α-Ga2O3 (R-3c) with Zr on 6.25% of the Ga sites (2.6×10²¹ cm⁻³), periodic array of neutral dopants, at the undoped r2SCAN lattice, no spin-orbit coupling by LAK on r2SCAN geometries (remark: the same calculation in HSE06 missed its lab check; dopant states pin the Fermi level, so the carrier count is an estimate) -> computed change in E<sub>g</sub> with doping (host-like valence edge to host-like conduction edge) 0.276 eV